Simulation summary

1. TiW3 in Cmcm, #63: HSE06 hybrid DFT calculated band gap 0.00 eV
2. SrMgPCl in P3m1, #156: GGA-PBEsol elastic-constant Debye temperature T_D 308.9 K
3. YNi2Ge in R-3m, #166: SevenNet-l3i5 (machine-learned potential) Voigt–Reuss–Hill shear modulus 45.19 GPa, modulus of elasticity (Hill average) 119.0 GPa, elastic constant C11 203.2 GPa, elastic constant C12 89.73 GPa, elastic constant C13 63.38 GPa, elastic constant C33 153.6 GPa
4. HfSn2O6 in P-31m, +2.4% uniaxial strain along [0001], other dimensions held: LC-ωPBE minimum optical phonon frequency ω_min at the Γ point (imaginary modes negative) 113.4 cm-1
5. ordered Zn0.5Cd0.5Te in P-4m2, #115: GGA-PBEsol highest phonon frequency at q = 0 for the cell used in the calculation 171.6 cm-1, CdTe–ZnTe mixing energy (F-43m endmembers as reference) 10.72 meV atom⁻¹
6. ZrHf2SSe5 in P3m1, #156: HSE06+D3(BJ) (remark: without LO-TO splitting) highest-frequency Γ mode without LO–TO splitting 319 cm-1
7. La2NiSn in R3m, #160: vdW-DF density of states within about 0.2 eV of the Fermi energy 0.866 states/eV per atom, average v_F 2.514 10⁵ m/s
8. CuCdAlS3 in Cm, +2% biaxial strain in the (001) plane: GGA-PBEsol calculated band gap 0.68 eV